First-principles data

LiSmMo2O8 [P1] by HSE06 → average volume per atom 12.9 Å³ per atom
Ca2CuN2 [I4/mmm, #139] by HSE06 → calculated Eg 0.00 eV
(021)-oriented LaGeH surface [Cmcm, #63] by r2SCAN → surface energy σ 0.91 J/m²
CuRuO4 [Pnc2, #30] by r2SCAN → mass density 6.34 g/cm3, energy above the lowest-energy combination of other phases 35 meV/atom, E_coh per atom 4.44 eV per atom, DOS at EF 0.19 per eV per atom
NaInSe2 [R-3m, #166] by r²SCAN+rVV10 → formation energy -1.02 eV per atom
CaBe2N2 [I4/mcm, #140] by HSE06 → calculated Eg 3.68 eV
Zr2Tc [Cmcm, #63] by r2SCAN → magnetization M 0.00 μB/atom
Cd3Ti2O7 [Cmc21, #36] by HSE06 → calculated Eg 3.63 eV